Calculated properties

DFT (PBEsol) gives the Si_Sc substitutional defect in the Σ11(113)[1-10] STGB of AuCu3-type Al3Sc (solute concentration at the boundary of 1 atom/1.11 nm²) (remark: not checked against measurements) a Rice-Wang change in work of separation per solute atom, solute at its most stable site on either fracture surface (negative if embrittling) of -0.11 eV. DFT (PBEsol) gives the Zn_Mo substitutional defect at the (112) symmetric [1-10]-tilt grain boundary in C11b MoSi2 (solute concentration at the boundary of 1 atom/0.82 nm²) (remark: not checked against measurements) a Rice-Wang change in work of separation per solute atom, solute at its most stable site on either fracture surface (negative if embrittling) of -2.31 eV. RPBE gives Ni-site Cl at the commensurate NiAl(110)/3C-SiC(111) heterointerface, Si-terminated on the SiC side (1 solute per 1.16 nm², 10:14 surface unit cell match, twist angle 10.9°, SiC strain 1.4% and -0.6%) (remark: the same calculation in r2SCAN missed its lab check; an idealized interface, with no sites tried inside the SiC; includes a transfer of charge that parted faces wouldn't have) a Rice-Wang ΔW_sep per solute, solute retained on the cleaved SiC surface (< 0 embrittling) of -3.07 eV. DFT (PBEsol) predicts that W at the coincidence interface of Mo(001) with TiN(001) (one solute atom per 0.79 nm², matched at 8:9 surface cells, rotated by 45°, TiN strained by -0.7% and -0.7%) (remark: the same calculation in r2SCAN missed its lab check; an idealized interface, with no sites tried inside the TiN) has a Rice-Wang ΔW_sep per solute, solute retained on the cleaved TiN surface (< 0 embrittling) of 5.10 eV. DFT (PBEsol) gives Mn at the Σ13 (510)[001] symmetric tilt grain boundary in fcc Cu (solute concentration at the boundary of 1 atom/0.98 nm²) (remark: only its sign in r2SCAN was checked against measurements) a Rice-Wang change in work of separation per solute atom, solute at its most stable site on either fracture surface (negative if embrittling) of 0.50 eV. DFT (PBEsol) predicts that Ru at the Σ5 (210)[001] symmetric tilt grain boundary in fcc Rh (one solute atom per 0.81 nm²) (remark: only its sign in r2SCAN was checked against measurements) has a Rice-Wang change in work of separation per solute atom, solute at its most stable site on either fracture surface (negative if embrittling) of 0.00 eV. DFT (r2SCAN) gives interstitial C at the coincidence interface of RuAl(110) with Si-terminated 3C-SiC(111) (one solute atom per 1.64 nm², matched at 13:20 surface cells, rotated by 16.1°, SiC strained by 0.8% and -1.3%) (remark: this method missed its lab check; an idealized interface, with no sites tried inside the SiC; the host has moments that may be an artifact; includes a transfer of charge that parted faces wouldn't have) a Rice-Wang ΔW_sep per solute, solute retained on the cleaved SiC surface (< 0 embrittling) of -0.67 eV and a change in work of separation per unit area, solute on the SiC fracture surface of -0.07 J m⁻². DFT (r2SCAN) predicts that interstitial F at the Σ3 (111)[1-10] symmetric tilt grain boundary in NiAl with the CsCl structure (solute concentration at the boundary of 1 atom/0.57 nm²) (remark: not checked against measurements) has a Rice-Wang change in work of separation per solute atom, solute at its most stable site on either fracture surface (negative if embrittling) of -3.26 eV, a work of separation with solute minus that without, per area (solute at the most stable site of either fracture surface) of -0.92 J m⁻² and a free surface segregation energy E_seg (bulk NiAl interstitial reference, solute in its lowest-energy site on either fracture surface, exothermic negative) of -4.69 eV. RPBE predicts that S at the coincidence interface of Cu(111) with bcc Ta(110) (one solute atom per 0.78 nm², matched at 14:10 surface cells, rotated by 10.2°, Ta strained by 3.1% and -2.7%) (remark: the same calculation in r2SCAN missed its lab check; an idealized interface, with no sites tried inside the Ta; the conductor would break within itself first) has a ΔW_sep per solute atom (Rice-Wang), solute on the Ta fracture surface, negative for embrittlement of -2.30 eV. RPBE gives In at the Σ11 (332)[1-10] symmetric tilt grain boundary in bcc Mo (one solute atom per 0.93 nm²) (remark: only its sign in r2SCAN was checked against measurements) a Rice-Wang change in work of separation per solute atom, solute at its most stable site on either fracture surface (negative if embrittling) of -1.66 eV. DFT (r2SCAN) gives S substituting for Ti at the coincidence interface of C54 TiSi2(001) with Ru(0001) (area per solute atom 0.79 nm², surface unit cell ratio 1:3, rotation angle 29.9°, Ru strain 2% and 1.4%, axis convention a < b < c) (remark: this method missed its lab check; an idealized interface, with no sites tried inside the Ru; the conductor would break within itself first) a ΔW_sep per solute atom (Rice-Wang), solute on the Ru fracture surface, negative for embrittlement of -4.43 eV and a change in ideal work of separation per area, solute remaining on the Ru surface of -0.90 J m⁻². DFT (r2SCAN) gives aluminum at the Σ5 (001) twist grain boundary in face-centered cubic iridium (solute concentration at the boundary of 1 atom/0.74 nm²) (remark: only its sign was checked against measurements) a free-surface minus interface segregation energy per solute atom (Rice-Wang, negative = embrittling), with the solute at its as-cleaved surface site of -0.08 eV and a segregation-induced change in ideal work of fracture per unit area, solute staying at its as-cleaved site of -0.02 J m⁻². DFT (r2SCAN) predicts that interstitial O at the Σ3 (111)[1-10] symmetric tilt grain boundary in RhAl with the CsCl structure (solute concentration at the boundary of 1 atom/0.61 nm²) (remark: not checked against measurements; the fracture surfaces are metastable) has a Rice-Wang change in work of separation per solute atom, solute at its most stable site on either fracture surface (negative if embrittling) of -1.92 eV, a work of separation with solute minus that without, per area (solute at the most stable site of either fracture surface) of -0.50 J m⁻² and a free surface segregation energy E_seg (bulk RhAl interstitial reference, solute in its lowest-energy site on either fracture surface, exothermic negative) of -3.19 eV. DFT (r2SCAN) gives F at the coincidence interface of Ir(111) with O-terminated α-quartz SiO2(0001) (one solute atom per 0.83 nm², matched at 13:4 surface cells, rotated by 13.9°, SiO2 strained by -0.4% and -0.4%) (remark: this method missed its lab check; an idealized interface, with no sites tried inside the SiO2; the partner has distorted; a lower, rearranged form isn't counted; the fracture surfaces are metastable; the bare oxygen-rich face may have a lower form) a ΔW_sep per solute atom (Rice-Wang), solute on the Ir fracture surface, negative for embrittlement of -0.40 eV and a change in ideal work of separation per area, solute remaining on the Ir surface of -0.08 J m⁻². DFT (PBEsol) predicts that interstitial boron at the commensurate Ru(0001)/Al3Sc(111) interface (area per solute 0.87 nm², surface cell ratio 3:13, relative rotation 16.1°, residual Ru strain 2.7% / 2.7%) (remark: the same calculation in r2SCAN missed its lab check; an idealized interface, with no sites tried inside the Ru; the conductor would break within itself first) has a Rice-Wang ΔW_sep per solute, solute retained on the cleaved Al3Sc surface (< 0 embrittling) of 0.61 eV. RPBE gives interstitially dissolved H at the [001] symmetric tilt Σ5 (310) boundary in CsCl-type RuAl (solute concentration at the boundary of 1 atom/0.84 nm²) (remark: not checked against measurements) a Rice-Wang change in work of separation per solute atom, solute at its most stable site on either fracture surface (negative if embrittling) of -0.61 eV. DFT (r2SCAN) predicts that the S_W substitutional defect at the (114) symmetric [1-10]-tilt grain boundary in C11b WSi2 (solute concentration at the boundary of 1 atom/0.82 nm²) (remark: not checked against measurements; a lower, rearranged form isn't counted) has a Rice-Wang change in work of separation per solute atom, solute at its most stable site on either fracture surface (negative if embrittling) of -2.84 eV, a work of separation with solute minus that without, per area (solute at the most stable site of either fracture surface) of -0.56 J m⁻² and a free-surface segregation energy ΔE_seg^FS in WSi2, relative to the solute on a substitutional bulk site, for the most stable site on either fracture surface (negative = segregation favored) of -5.11 eV. DFT (r2SCAN) predicts that P on the Si site at the (113) twin boundary in C54 TiSi2 (one solute atom per 0.72 nm², Miller indices for the setting with short a, intermediate b and long c) (remark: not checked against measurements; the fracture surfaces are metastable) has a Rice-Wang change in work of separation per solute atom, solute at its most stable site on either fracture surface (negative if embrittling) of -0.67 eV, a work of separation with solute minus that without, per area (solute at the most stable site of either fracture surface) of -0.15 J m⁻² and a free-surface segregation energy ΔE_seg^FS in TiSi2, relative to the solute on a substitutional bulk site, for the most stable site on either fracture surface (negative = segregation favored) of -0.87 eV. DFT (PBEsol) gives NiSi (MnP-type), (101) twin boundary, Cu on Ni site (solute concentration at the boundary of 1 atom/1.01 nm²) (remark: not checked against measurements; the fracture surfaces are metastable) a Rice-Wang change in work of separation per solute atom, solute at its most stable site on either fracture surface (negative if embrittling) of -0.50 eV. RPBE predicts that Cl substituting for Co at the coincidence interface of Si-terminated CoSi2(111) with Ru(0001) (area per solute 0.86 nm², surface cell ratio 7:13, relative rotation 5.2°, residual Ru strain 2% / 2%) (remark: the same calculation in r2SCAN missed its lab check; an idealized interface, with no sites tried inside the Ru; the conductor would break within itself first) has a Rice-Wang ΔW_sep per solute, solute retained on the cleaved CoSi2 surface (< 0 embrittling) of -2.78 eV. DFT (PBEsol) gives Mn at the coincidence interface of Ru(0001) with β-Si3N4(0001) (one solute atom per 1.58 nm², matched at 25:3 surface cells, rotated by 30°, Si3N4 strained by 2.6% and 2.6%) (remark: the same calculation in r2SCAN missed its lab check; an idealized interface, with no sites tried inside the Si3N4) a ΔW_sep per solute atom (Rice-Wang), solute on the Ru fracture surface, negative for embrittlement of 0.23 eV. DFT (r2SCAN) predicts that C at the Ir(111)/N-terminated wurtzite AlN(000-1) coincidence interface (1 solute per 0.77 nm², 4:3 surface unit cell match, twist angle 30°, AlN strain 1% and 1%) (remark: this method missed its lab check; an idealized interface, with no sites tried inside the AlN) has a ΔW_sep per solute atom (Rice-Wang), solute on the Ir fracture surface, negative for embrittlement of -1.85 eV and a change in ideal work of separation per area, solute remaining on the Ir surface of -0.39 J m⁻². DFT (r2SCAN) predicts that S substituting for Ti at the coincidence interface of C54 TiSi2(001) with Si-terminated 3C-SiC(111) (interfacial area of 0.59 nm² per solute, 3:7 surface-cell matching, rotated 10.7°, strains of 1.6% and 1% applied to SiC, a the shortest and c the longest lattice axis) (remark: this method missed its lab check; an idealized interface, with no sites tried inside the SiC) has a Rice-Wang ΔW_sep per solute, solute retained on the cleaved TiSi2 surface (< 0 embrittling) of -1.82 eV and a change in work of separation per unit area, solute on the TiSi2 fracture surface of -0.49 J m⁻². RPBE predicts that interstitial O at the metastable form of the coincidence interface of Al-terminated θ-CuAl2(001) with N-terminated WC-type TaN(0001) (1 solute per 1.08 nm², 3:15 surface unit cell match, twist angle 15°, TaN strain 0.1% and -3.7%) (remark: the same calculation in r2SCAN missed its lab check; an idealized interface, with no sites tried inside the TaN; the clean interface may be only metastable; a lower structure may exist; the fracture surfaces are metastable; the conductor would break within itself first) has a Rice-Wang ΔW_sep per solute, solute retained on the cleaved TaN surface (< 0 embrittling) of 0.69 eV.